According to PBE, orthorhombic HfO4Pb (Cmmm, #65) (remark: doubtful) has a mean electronic relative permittivity of 6.004 and a long-wavelength refractive index (mean over directions) of 2.450.